First-principles data

Ga3AlP4 [P-43m], La on Al's site, an ordered alloy by DD-RSH-CAM → most positive stable charge state 1 e, lower limit of the stable charge states 0.00 e
magnesium aluminate spinel [#227], interstitial nickel atom (Ni_i) by r2SCAN with HSE06 band edges (remark: a lower state may be missing; the carriers may be the host's own; a charge may not be stable; a further charge may be stable) → most positive stable charge state 4 e
cubic Al3InAs4 [#215], niobium substitutional on aluminum (Nb_Al), alloy with an ordered atomic arrangement by r2SCAN with HSE06 band edges (remark: a charge may not be stable) → most positive stable charge state 2 e, lower limit of the stable charge states -1 e
tetragonal AlInP2 [#115], nitrogen substitutional on phosphorus (N_P) by DD-RSH-CAM → most positive stable charge state 0.00 e, lower limit of the stable charge states -1 e